Calculated properties

| crystal | case | theory | potential energy change ΔV at 17.47 fs along the trajectory [eV] | potential energy change ΔV at 38.66 fs along the trajectory [eV] | potential energy change ΔV at 66.48 fs along the trajectory [eV] | potential energy change ΔV at 126.1 fs along the trajectory [eV] | potential energy change ΔV at 233.42 fs along the trajectory [eV] | potential energy change ΔV at 281.12 fs along the trajectory [eV] |
|---|---|---|---|---|---|---|---|---|
| initially bare Si(100), with buckled dimers (p(2×2)), then modified (added Br: 8.5 per nm²) | recoil ejection of Br from the surface, kick along the outward normal to the Br atom, which has 1 Br-Si bond to the surface and is outermost, 1.18 nm² cell at 0 K, one trajectory after a recoil of 3.668 eV | r2SCAN molecular dynamics | 0.48 | 1.18 | 1.97 | 2.42 | 2.51 | 2.40 |